DFT results

According to AM05, PtNi7 [C2/m] (remark: doubtful: it includes the strain energy of another functional's geometry) has an enthalpy of formation of -0.03 eV atom⁻¹. At the DFT (PBEsol) level, a neutral Cu vacancy (next to 8 Al, 5 Cu and 1 Ir) in IrCu5Al6 [Pmmm] (24-atom cell) shows a DOS near E_F (about ±0.4 eV) of 0.251 states/eV per atom. According to r2SCAN meta-GGA, a neutral H interstitial in MgHgSeTe [R3m] (28-atom cell) has a theoretical largest gap near E_F of 0.938 eV and a theoretical energy separation between the highest filled and lowest empty states of 0.000 eV. According to revTPSS, the neutral N vacancy (next to 1 Ga and 3 In) in In3AlGa2N6 [P31m, trigonal] (36-atom cell, from the pure elements) (remark: doubtful: it includes the strain energy of another functional's geometry) has a defect formation energy of 0.87 eV. At the DFT (PBE) level, the (11-20) surface of Sc2CSe [P3m1] (3.8 Å film) shows a surface formation energy of 0.23 J/m^2. At the PBE0@PBE level, the (001) surface of α-PbO2-type GeO2 [Pbcn] (7.3 Å film) shows an electron affinity χ of 4.56 eV. According to DFT (PBEsol), BaPtSb3 [Fmm2, orthorhombic] has a DOS near E_F (about ±0.4 eV) of 0.492 states/eV per atom. According to rVV10, WMo3SeTe7 [P3m1, trigonal] has an enthalpy of formation of -0.17 eV atom⁻¹. According to DFT (PBEsol), Sc2AlN3 [Cmc21, orthorhombic] has a conduction-band effective mass of 0.48 m₀. At the PET-MAD-S 1.6 (machine-learned potential) level, the neutral Hf vacancy in HfTa2Si6 [C222, orthorhombic] (36-atom cell, from the pure elements) shows a defect formation energy of 3.97 eV. At the HSE06@PBE level, the Al2PSb(11-20) surface [P3m1, trigonal] (6.1 Å film) shows a theoretical band gap of 1.07 eV. At the optB88-vdW level, a neutral Te-on-Se antisite (next to 3 Mo) in MoTiSe2Te2 [P3m1] (24-atom cell) shows a DOS near E_F (about ±0.4 eV) of 0.388 states/eV per atom.